Computed values

Crystal	Case	Theory	Remark	Result
nitrogen vacancy near the Si2N2O/Si(001) interface	0.2 Å into the Si from interface 1, total charge +2, reaction: H in the N vacancy → the vacancy + H on a nearby anion	HISS + transition-state theory with a kT/h prefactor	one path at one site in one model; not checked against measurements	log10(kf/s⁻¹) with zero-point energy correction at 125 °C -17.4; log10(kf/s⁻¹) with zero-point energy correction at 400 °C -4.8; log10 k_−1 (k_−1 in s⁻¹, reverse step, ZPE-corrected) at 125 °C -9.5; log10 k_−1 (k_−1 in s⁻¹, reverse step, ZPE-corrected) at 400 °C -0.1
threefold-coordinated Si atom with one dangling bond and three Si neighbours, near the interface between SiO2 and Si(001) (model no. 3)	0.8 Å into the Si from interface 2, total charge 0, reaction: Si• + H2 → Si-H + H	LC-ωPBE + transition-state theory with a kT/h prefactor	one path at one site in one model; the same calculation in HSE06 missed its lab check	log10(kf/s⁻¹) with zero-point energy correction at 125 °C 1.8; log10(kf/s⁻¹) with zero-point energy correction at 400 °C 6.6
C dangling bond (backed by three Si, a C adatom over a second-layer C) near the interface of SiO2 on the polar faces of 4H-SiC	0.5 Å into the amorphous SiO2 from interface 1, the Si face, (0001), of 4H-SiC against SiO2, total charge 0, reaction: C• + H2 → C-H + H	RPBE + transition-state theory with a kT/h prefactor	one path at one site in one model; the released atom ends up bonded, not free; the same calculation in HSE06 missed its lab check	log10(kf/s⁻¹) with zero-point energy correction at 125 °C 7.5; log10(kf/s⁻¹) with zero-point energy correction at 400 °C 9.9; log10 k_−1 (k_−1 in s⁻¹, reverse step, ZPE-corrected) at 125 °C -14.2; log10 k_−1 (k_−1 in s⁻¹, reverse step, ZPE-corrected) at 400 °C -2.9
near-interface oxygen vacancy in a-La2O3/a-SiO2	2.4 Å into the amorphous La2O3 from interface 1, total charge +1, reaction: H in the O vacancy → the vacancy + H on a nearby anion	r²SCAN + transition-state theory with a kT/h prefactor	one path at one site in one model; may include a change elsewhere in the stack; a lower spin state wasn't relaxed; not checked against measurements	log10(kf/s⁻¹) with zero-point energy correction at 125 °C -17.3; log10(kf/s⁻¹) with zero-point energy correction at 400 °C -4.7; log10 k_−1 (k_−1 in s⁻¹, reverse step, ZPE-corrected) at 125 °C 7.2; log10 k_−1 (k_−1 in s⁻¹, reverse step, ZPE-corrected) at 400 °C 9.8
Si₂Ge≡Ge• centre near the SiO2/relaxed Si0.5Ge0.5(001) interface	0.5 Å into the Si0.5Ge0.5 from interface 2, total charge 0, reaction: Ge• + H2 → Ge-H + H	HISS + transition-state theory with a kT/h prefactor	one path at one site in one model; the released atom ends up bonded, not free; the same calculation in HSE06 missed its lab check	log10(kf/s⁻¹) with zero-point energy correction at 125 °C -3.8; log10(kf/s⁻¹) with zero-point energy correction at 400 °C 3.3
an O dangling bond (backed by one Si) near the interface of SiO2 on Si0.75Ge0.25(001) strained to Si	5.3 Å into the amorphous SiO2 from interface 1, total charge 0, reaction: O-H + H′2 → O-H′ + HH′	RPBE + transition-state theory with a kT/h prefactor	one path at one site in one model; the reactants have a lower arrangement; the same calculation in HSE06 missed its lab check	log10(kf/s⁻¹) with zero-point energy correction at 125 °C -19.2; log10(kf/s⁻¹) with zero-point energy correction at 400 °C -5.8
an N vacancy near the interface of Si3N4 on the polar faces of GaN	1.8 Å into the amorphous Si3N4 from interface 2, the N face, (000-1), of GaN against Si3N4, total charge +2, reaction: H in the N vacancy → the vacancy + H on a nearby anion	HISS + transition-state theory with a kT/h prefactor	one path at one site in one model; not checked against measurements	log10(kf/s⁻¹) with zero-point energy correction at 125 °C -27.7; log10(kf/s⁻¹) with zero-point energy correction at 400 °C -10.9; log10 k_−1 (k_−1 in s⁻¹, reverse step, ZPE-corrected) at 125 °C -3.0; log10 k_−1 (k_−1 in s⁻¹, reverse step, ZPE-corrected) at 400 °C 3.7
regular Si-O bond near the interface of HfO2/SiO2 on Si0.75Ge0.25(001) strained to Si	0.5 Å into the amorphous SiO2 from interface 1, the upper (001) face of Si0.75Ge0.25 against SiO2, total charge 0, reaction: Si-O + H2O → Si-OH + H-O	HSE06 + transition-state theory with a kT/h prefactor	one path at one site in one model; may include a change elsewhere in the stack; not checked against measurements	log10(kf/s⁻¹) with zero-point energy correction at 125 °C -19.7; log10(kf/s⁻¹) with zero-point energy correction at 400 °C -6.1
an O vacancy near the interface of Al2O3 on cation-terminated In0.5Ga0.5As(001)	5.8 Å into the amorphous Al2O3 from interface 1, the upper cation-terminated (001) face of In0.5Ga0.5As against Al2O3, total charge +1, reaction: H in the O vacancy → the vacancy + H on a nearby anion	r²SCAN + transition-state theory with a kT/h prefactor	one path at one site in one model; not checked against measurements	log10(kf/s⁻¹) with zero-point energy correction at 125 °C -17.3; log10(kf/s⁻¹) with zero-point energy correction at 400 °C -4.7
oxygen atom at a regular site near the amorphous HfO2/amorphous InGa3Zn2O8 interface	0.2 Å into the amorphous HfO2 from interface 1, total charge +1, reaction: O-H → H on another O, sought towards the channel's middle	HISS + transition-state theory with a kT/h prefactor	one path at one site in one model; not checked against measurements	log10(kf/s⁻¹) with zero-point energy correction at 125 °C 10.3; log10(kf/s⁻¹) with zero-point energy correction at 400 °C 11.6
N vacancy near the interface of Si3N4 on the polar faces of Al0.25Ga0.75N	3.9 Å into the Al0.25Ga0.75N from interface 1, the metal face, (0001), of Al0.25Ga0.75N against Si3N4, total charge +2, reaction: H in the N vacancy → the vacancy + H on a nearby anion	r²SCAN + transition-state theory with a kT/h prefactor	one path at one site in one model; not checked against measurements	log10(kf/s⁻¹) with zero-point energy correction at 125 °C -14.7; log10(kf/s⁻¹) with zero-point energy correction at 400 °C -3.2
near-interface oxygen vacancy in a-Al2O3/a-In3GaZn2O8	0.4 Å into the amorphous Al2O3 from interface 1, total charge +1, reaction: H in the O vacancy → the vacancy + H on a nearby anion	HISS + transition-state theory with a kT/h prefactor	one path at one site in one model; not checked against measurements	log10(kf/s⁻¹) with zero-point energy correction at 125 °C -16.2; log10(kf/s⁻¹) with zero-point energy correction at 400 °C -4.1; log10 k_−1 (k_−1 in s⁻¹, reverse step, ZPE-corrected) at 125 °C -0.4; log10 k_−1 (k_−1 in s⁻¹, reverse step, ZPE-corrected) at 400 °C 5.3
oxygen atom at a regular site near the amorphous Al2O3/amorphous InGaZn4O7 interface	0.2 Å into the amorphous Al2O3 from interface 1, total charge +1, reaction: O-H → H on another O, sought towards the channel's middle	HSE06 + transition-state theory with a kT/h prefactor	one path at one site in one model; the reactants have a lower arrangement; not checked against measurements	log10(kf/s⁻¹) with zero-point energy correction at 125 °C 2.8; log10(kf/s⁻¹) with zero-point energy correction at 400 °C 7.1
an O vacancy near the interface of amorphous HfO2 on amorphous In2O3	6.5 Å into the amorphous In2O3 from interface 2, total charge 0, reaction: the O vacancy + H2 → 2 H on its cations	HISS + transition-state theory with a kT/h prefactor	one path at one site in one model; not checked against measurements	log10(kf/s⁻¹) with zero-point energy correction at 125 °C 8.2; log10(kf/s⁻¹) with zero-point energy correction at 400 °C 10.4; log10 k_−1 (k_−1 in s⁻¹, reverse step, ZPE-corrected) at 125 °C -0.4; log10 k_−1 (k_−1 in s⁻¹, reverse step, ZPE-corrected) at 400 °C 5.3
an N vacancy near the interface of Al2O3 on GaN(0001)	1.5 Å into the GaN from interface 1, the Ga face, (0001), of GaN against Al2O3, total charge +2, reaction: H in the N vacancy → the vacancy + H on a nearby anion	HISS + transition-state theory with a kT/h prefactor	one path at one site in one model; more than one step, with one saddle converged; not checked against measurements	log10(kf/s⁻¹) with zero-point energy correction at 125 °C -3.1; log10(kf/s⁻¹) with zero-point energy correction at 400 °C 3.7; log10 k_−1 (k_−1 in s⁻¹, reverse step, ZPE-corrected) at 125 °C 1.7; log10 k_−1 (k_−1 in s⁻¹, reverse step, ZPE-corrected) at 400 °C 6.5
regular Si-O bond near the interface of orthorhombic Hf0.5Zr0.5O2(100) on amorphous SiO2	0.6 Å into the amorphous SiO2 from interface 1, total charge 0, reaction: among the atoms of Si-O + H2O, a step that breaks Hf-O, Hf-O and O-H and forms Hf-O and O-H	r²SCAN + transition-state theory with a kT/h prefactor	one path at one site in one model; a more direct path may be much lower; not checked against measurements	log10(kf/s⁻¹) with zero-point energy correction at 125 °C -9.1; log10(kf/s⁻¹) with zero-point energy correction at 400 °C 0.1; log10 k_−1 (k_−1 in s⁻¹, reverse step, ZPE-corrected) at 125 °C 9.4; log10 k_−1 (k_−1 in s⁻¹, reverse step, ZPE-corrected) at 400 °C 11.1
a Ge dangling bond (backed by two Ge and one O) near the interface of HfO2 on Ge(001)	0.4 Å into the Ge from interface 2, the lower (001) face of Ge against HfO2, total charge +1, reaction: Ge-H + H in a bond of the channel → bare Ge + H2	r²SCAN + transition-state theory with a kT/h prefactor	one path at one site in one model; an end point may not be fully relaxed; may include a change elsewhere in the stack; more than one step, with one saddle converged; not checked against measurements	log10(kf/s⁻¹) with zero-point energy correction at 125 °C 5.4; log10(kf/s⁻¹) with zero-point energy correction at 400 °C 8.7
near-interface oxygen vacancy in a-HfO2/a-In3GaZn2O8	2.8 Å into the amorphous In3GaZn2O8 from interface 2, total charge +2, reaction: H in the O vacancy + H on a nearby anion → the vacancy + H2	r²SCAN + transition-state theory with a kT/h prefactor	one path at one site in one model; the reactants have a lower arrangement; not checked against measurements	log10(kf/s⁻¹) with zero-point energy correction at 125 °C 7.1; log10(kf/s⁻¹) with zero-point energy correction at 400 °C 9.7
regular Zn-O bond near the a-HfO2/a-InGaZn4O7 interface	0.2 Å into the amorphous HfO2 from interface 1, total charge 0, reaction: among the atoms of Zn-O + HF, a step that breaks Zn-O, Zn-O, Hf-O, Hf-F, Hf-O, Hf-O, Hf-F, Hf-O and O-H and forms Ga-O, Hf-O, Hf-O, Hf-O, Hf-F, Hf-F and O-H	RPBE + transition-state theory with a kT/h prefactor	one path at one site in one model; a more direct path may be much lower; not checked against measurements	log10(kf/s⁻¹) with zero-point energy correction at 125 °C -9.6; log10(kf/s⁻¹) with zero-point energy correction at 400 °C -0.2; log10 k_−1 (k_−1 in s⁻¹, reverse step, ZPE-corrected) at 125 °C 0.2; log10 k_−1 (k_−1 in s⁻¹, reverse step, ZPE-corrected) at 400 °C 5.6
an O vacancy near the interface of amorphous Al2O3 on bixbyite In2O3(001)	0.1 Å into the bixbyite In2O3 from interface 2, total charge 0, reaction: the O vacancy + H2 → 2 H on its cations	r²SCAN + transition-state theory with a kT/h prefactor	one path at one site in one model; may include a change elsewhere in the stack; more than one step, with one saddle converged; not checked against measurements	log10(kf/s⁻¹) with zero-point energy correction at 125 °C 3.4; log10(kf/s⁻¹) with zero-point energy correction at 400 °C 7.5; log10 k_−1 (k_−1 in s⁻¹, reverse step, ZPE-corrected) at 125 °C -7.0; log10 k_−1 (k_−1 in s⁻¹, reverse step, ZPE-corrected) at 400 °C 1.4
unsaturated bond on a Ga atom bonded to three N atoms, close to the interface of SiO2 on the polar faces of Al0.25Ga0.75N	0.6 Å into the Al0.25Ga0.75N from interface 1, the metal face, (0001), of Al0.25Ga0.75N against SiO2, total charge +1, reaction: Ga-H + H on an anion → bare Ga + H2	HSE06 + transition-state theory with a kT/h prefactor	one path at one site in one model; the reactants have a lower arrangement; not checked against measurements	log10(kf/s⁻¹) with zero-point energy correction at 125 °C 9.5; log10(kf/s⁻¹) with zero-point energy correction at 400 °C 11.1
an O vacancy near the interface of amorphous SiO2 on amorphous InGaZnO4	1.2 Å into the amorphous InGaZnO4 from interface 2, total charge +2, reaction: H in the O vacancy + H on a nearby anion → the vacancy + H2	HSE06 + transition-state theory with a kT/h prefactor	one path at one site in one model; the bonds that change differ from those named; an end point may not be fully relaxed; may include a change elsewhere in the stack; more than one step, with one saddle converged; the reactants have a lower arrangement; not checked against measurements	log10(kf/s⁻¹) with zero-point energy correction at 125 °C 2.8; log10(kf/s⁻¹) with zero-point energy correction at 400 °C 7.2
regular Ga-O bond near the interface of amorphous SiO2 on β-Ga2O3(010)	1.5 Å into the β-Ga2O3 from interface 1, total charge 0, reaction: Ga-O + H2 → Ga-H + H-O	r²SCAN+rVV10 + transition-state theory with a kT/h prefactor	one path at one site in one model; not checked against measurements	log10(kf/s⁻¹) with zero-point energy correction at 125 °C -3.5; log10(kf/s⁻¹) with zero-point energy correction at 400 °C 3.4; log10 k_−1 (k_−1 in s⁻¹, reverse step, ZPE-corrected) at 125 °C 4.2; log10 k_−1 (k_−1 in s⁻¹, reverse step, ZPE-corrected) at 400 °C 8.0
near-interface oxygen vacancy in a-HfO2/a-Al2O3	0.9 Å into the amorphous HfO2 from interface 1, total charge 0, reaction: among the atoms of the O vacancy + H2, a step that breaks Hf-H, Hf-H and Al-H and forms Hf-H, Hf-H and Al-H	RPBE + transition-state theory with a kT/h prefactor	one path at one site in one model; a more direct path may be much lower; not checked against measurements	log10(kf/s⁻¹) with zero-point energy correction at 125 °C -8.0; log10(kf/s⁻¹) with zero-point energy correction at 400 °C 0.8; log10 k_−1 (k_−1 in s⁻¹, reverse step, ZPE-corrected) at 125 °C -8.0; log10 k_−1 (k_−1 in s⁻¹, reverse step, ZPE-corrected) at 400 °C 0.8
a regular In-O bond near the interface of amorphous Al2O3 on amorphous InGaZnO4	2.0 Å into the amorphous InGaZnO4 from interface 1, total charge 0, reaction: In-O + H2 → In-H + H-O	r²SCAN + transition-state theory with a kT/h prefactor	one path at one site in one model; the bonds that change differ from those named; not checked against measurements	log10(kf/s⁻¹) with zero-point energy correction at 125 °C 3.9; log10(kf/s⁻¹) with zero-point energy correction at 400 °C 7.8; log10 k_−1 (k_−1 in s⁻¹, reverse step, ZPE-corrected) at 125 °C -2.2; log10 k_−1 (k_−1 in s⁻¹, reverse step, ZPE-corrected) at 400 °C 4.2